crystal & space group & theory & result \\
\hline
Cu₆Al₅ & Cmmm, orthorhombic & r²SCAN & occupation n_3d per Cu atom 9.7; Cu 3d-band center vs. E_F (occupied states) -4.02 eV; occupation n_3p per Al atom 2.6; Al 3p-band center vs. E_F (occupied states) -4.35 eV \\
YbPt₂Si & Pnma, orthorhombic & r²SCAN & occupation n_5d per Yb atom 2.1; Yb 5d-band center vs. E_F (occupied states) -3.91 eV; occupation n_4f per Yb atom 13.5; Yb 4f-band center vs. E_F (occupied states) -0.83 eV; occupation n_5d per Pt atom 9.0; Pt 5d-band center vs. E_F (occupied states) -3.72 eV \\
SrRhGeSi₂ & I4mm, tetragonal & r²SCAN & occupation n_3p per Si atom 2.7; Si 3p-band center vs. E_F (occupied states) -3.46 eV \\
Li₂SbBr₆ & Pnnm, orthorhombic & r2SCAN+rVV10 & occupation n_5s per Sb atom 1.7; Sb 5s-band center vs. E_F (occupied states) -8.95 eV; occupation n_5p per Sb atom 2.2; occupation n_4p per Br atom 5.4; Br 4p-band center vs. E_F (occupied states) -2.35 eV \\